{"formula": "reaction MoCp(CO)2(NO)(g) + 2/3 CH3CH2OH(g) → Mo(s) + 5/6 CpH(g) + 1/6 CH2CHCCH(g) + 2/3 CH3CHO(g) + 3/2 CO2(g) + 2/3 HCN(g) + 1/6 N2(g)", "xc": "rev-vdW-DF2", "remark": "this method missed its lab check, putting depositions too far uphill", "electronic reaction energy [eV]": 0.36, "reaction free energy with each gas at 1 bar (200 °C) [eV]": -1.37, "reaction free energy with each gas at 1 bar (300 °C) [eV]": -1.70, "reaction free energy with each gas at 1 bar (400 °C) [eV]": -2.02}